C adsorbed on Al-terminated NiAl(100) (CsCl structure, one adatom per cell), simulation cell covering 131 Å² of surface / LAK + Boltzmann transport (remark: the same calculation in r2SCAN missed its lab check on pure metals) / diffuse scattering fraction 1 - p (0 for specular scattering) 0.440 / one surface's contribution to (ρ − ρ0)d in a thick film 4.97 μΩ cm nm / σ_diff per defect 54.9 Å² / Δ(ρt)/nd with nd in nm⁻² (clean surface as reference) 6.20 μΩ cm nm
CsCl-type RuAl(110) roughened by a two-layer-high mound of about one monolayer of its own atoms, 101 Å² surface cell / r2SCAN + Boltzmann transport (remark: this method missed its lab check on pure metals) / diffuse scattering fraction 1 - p (0 for specular scattering) 0.807 / ⟨Δρ·d⟩ per surface, average over current directions, thick film 8.80 μΩ cm nm / (ρ_film − ρ0)·t/2 for a thick film with two identical surfaces, j ∥ [001] 4.90 μΩ cm nm / (ρ_film − ρ0)·t/2 for a thick film with two identical surfaces, j ∥ [1-10] 12.70 μΩ cm nm
D022 Al3Hf(112) with a flat, clean surface, simulation cell covering 116 Å² of surface / r2SCAN + Boltzmann transport (remark: this method missed its lab check on pure metals) / diffuse scattering fraction 1 - p (0 for specular scattering) 0.705 / ⟨Δρ·d⟩ per surface, average over current directions, thick film 18.68 μΩ cm nm / (ρ_film − ρ0)·t/2 for a thick film with two identical surfaces, j ∥ [11-1] 20.45 μΩ cm nm / (ρ_film − ρ0)·t/2 for a thick film with two identical surfaces, j ∥ [1-10] 16.84 μΩ cm nm / fraction of drift momentum lost in electron scattering, 1 - p, before relaxation (0 if specular) 0.701 / surface-scattering contribution to the resistivity–thickness product per surface, thick-film limit, for fully diffuse scattering (p = 0) 26.51 μΩ cm nm
L12 Al3Zr(111) with a flat, clean surface, minimal surface repeat unit / r2SCAN + Boltzmann transport (remark: this method missed its lab check on pure metals) / diffuse scattering fraction 1 - p (0 for specular scattering) 0.489 / one surface's contribution to (ρ − ρ0)d in a thick film 8.58 μΩ cm nm / fraction of drift momentum lost in electron scattering, 1 - p, before relaxation (0 if specular) 0.507 / surface-scattering contribution to the resistivity–thickness product per surface, thick-film limit, for fully diffuse scattering (p = 0) 17.56 μΩ cm nm
Cl adsorbed on Si-terminated NiSi(001) (MnP structure, one adatom per cell), terminated with the top layer 0.59 Å above the next ((Ni)) layer, surface cell area 103 Å² / r2SCAN + Boltzmann transport (remark: this method missed its lab check on pure metals; the bare face reconstructs in this cell) / diffuse scattering fraction 1 - p (0 for specular scattering) 0.453 / ⟨Δρ·d⟩ per surface, average over current directions, thick film 8.01 μΩ cm nm / (ρ_film − ρ0)·t/2 for a thick film with two identical surfaces, j ∥ [010] 9.39 μΩ cm nm / (ρ_film − ρ0)·t/2 for a thick film with two identical surfaces, j ∥ [100] 6.60 μΩ cm nm / σ_diff per defect 2.8 Å² / Δ(ρt)/nd with nd in nm⁻² (clean surface as reference) 0.49 μΩ cm nm
annealed fcc Cu(111) surface with 12.4 randomly deposited O atoms per nm², average of 2 samples, 89 Å² surface supercell / LAK + Boltzmann transport (remark: the same calculation in r2SCAN missed its lab check; some of the deposited atoms didn't stay) / diffuse scattering fraction 1 - p (0 for specular scattering) 0.738 / one surface's contribution to (ρ − ρ0)d in a thick film 8.67 μΩ cm nm
C54 TiSi2(001) with 3.8 Cl atoms per nm², deposited at random and annealed, mean of 2 samples, 157 Å² surface cell, with a the shortest axis and c the longest / r2SCAN + Boltzmann transport (remark: this method missed its lab check on pure metals; the bare face reconstructs in this cell; the samples are probably one ordered structure) / diffuse scattering fraction 1 - p (0 for specular scattering) 0.328 / ⟨Δρ·d⟩ per surface, average over current directions, thick film 5.39 μΩ cm nm / (ρ_film − ρ0)·t/2 for a thick film with two identical surfaces, j ∥ [100] 5.03 μΩ cm nm / (ρ_film − ρ0)·t/2 for a thick film with two identical surfaces, j ∥ [010] 5.76 μΩ cm nm
uncoated, contaminant-free fcc Rh(211) with an atomically flat surface, minimal surface repeat unit / PBEsol + Boltzmann transport (remark: the same calculation in r2SCAN missed its lab check) / diffuse scattering fraction 1 - p (0 for specular scattering) 0.778 / ⟨Δρ·d⟩ per surface, average over current directions, thick film 4.62 μΩ cm nm / (ρ_film − ρ0)·t/2 for a thick film with two identical surfaces, j ∥ [01-1] 3.95 μΩ cm nm / (ρ_film − ρ0)·t/2 for a thick film with two identical surfaces, j ∥ [1-1-1] 5.28 μΩ cm nm / fraction of drift momentum lost in electron scattering, 1 - p, before relaxation (0 if specular) 0.766 / surface-scattering contribution to the resistivity–thickness product per surface, thick-film limit, for fully diffuse scattering (p = 0) 5.93 μΩ cm nm